Simulation summary

Within ωB97M-V/C-PCM//B3LYP-D4, the reaction of the HF<sub>2</sub>⁻ anion with SiH(GeH<sub>3</sub>)<sub>2</sub>–OH (model compound for SiGe) that cleaves the Si–O linkage in water (3 extra explicit H2O, [etchant] = 1 M, associative pathway) (remark: this method missed its lab check; the change with temperature is unreliable) is found to have a log10 of the reaction rate per bond in 1/s from the Eyring equation at 80 °C with 1 M etchant of 3.8.
Within ωB97M-V/C-PCM//B3LYP-D4, rupture of the silicon–oxygen bond of the low-k organosilicate model compound Si(CH<sub>3</sub>)(OH)<sub>2</sub>-OSiH<sub>3</sub> by H<sub>3</sub>PO<sub>4</sub> in an aqueous medium (etchant at 1 mol/L, no additional explicit waters, direct adduct-free path) (remark: this method missed its lab check; the change with temperature is unreliable) is found to have a log10 of the reaction rate per bond in 1/s from the Eyring equation at 80 °C with 1 M etchant of -3.1 and a log10 of the reaction rate per bond in 1/s from the Eyring equation at 160 °C with 1 M etchant of -1.9.